Calculated properties

In the lab, Nb3Al (Pm-3n) shows a = 5.198 Å and a density of 7.2 g/cm³. At the r2SCAN level, A15 triniobium aluminide shows a lattice constant a of 5.184 Å, a density of 7.286 g/cm³, a mean distance to the nearest neighbour of 2.669 Å, a shortest distance from Nb to its first shell of neighbours of 2.592 Å and a longest distance from Nb to its first shell of neighbours of 3.175 Å.